Computed values

formula, system, method, remark, number of target bonds broken and not re-formed
graphite(0001) surface, "one impact of a neutral 36 eV Ar atom, incident along the normal, on a line that passes 0.08 Å from C at the top and 1.36 Å from C at the top, slab at 0 K", r2SCAN molecular dynamics, "not checked against measurements; one trajectory, not a mean", 0.00